Computed values

Sn6Te7S2 (space group P1) was studied in DFT-LDA (remark: doubtful: it includes the strain energy of another functional's geometry), where its heat of formation equals -0.3 eV/atom.